Compound; Case; Method; Remark; Result
a-GaZnO (Ga:Zn = 1:1); "O atom (neighbours Ga at 1.92 Å (which has 4 O), Ga at 1.95 Å (4 O), Zn at 2.03 Å (4 O), Zn at 2.10 Å (4 O); 3.13 Å from the defect) at an O vacancy (charge +1; the missing O was bonded to 2 Ga and 1 Zn; nearest metals Ga at 1.8 Å, Zn at 2.0 Å, Ga at 2.7 Å, Ga at 3.5 Å and Ga at 3.6 Å)"; HSE06 on r²SCAN geometries; "not checked against measurements; a learned potential made the glass; this form is never the stable one in HSE06"; "isotropic ¹⁷O hyperfine coupling -28.1 MHz; principal ¹⁷O hyperfine value (smallest in size) -18.7 MHz; principal ¹⁷O hyperfine value (middle in size) -19.0 MHz; principal ¹⁷O hyperfine value (largest in size) -46.5 MHz"
amorphous phase of In-Ga-Zn-O with 2:3:1 cation stoichiometry; O atom (bonded to 2 In and 1 Ga at 1.77 to 2.09 Å), defect-free, quenched sample 2; LAK on r²SCAN geometries; "such values missed their lab check; a learned potential made the glass"; quadrupole coupling C_Q of ¹⁷O 3.83 MHz
amorphous phase of In-Ga-Zn-O with 2:1:1 cation stoichiometry; O atom (bonded to 2 In and 2 Ga at 1.86 to 2.24 Å), defect-free, quenched sample 1; LAK on r²SCAN geometries; "such values missed their lab check; a learned potential made the glass"; quadrupole coupling C_Q of ¹⁷O 2.63 MHz
dimerized Si(100)-(2×1) slab with one Si–NH2 and one Si–H bond per dimer (all Si–NH2 on the same side of the row); band of the antisymmetric N-H stretch of NH2 bonded to Si (4 modes per cell) at the reacting site before the step N-H* + MoO2Cl2 → N-MoO2Cl* + HCl, 1.2 nm² cell; DFT-PBEsol; "not checked against measurements; rough, from few k-points"; infrared intensity (per cell, summed over both in-plane directions) 260 km/mol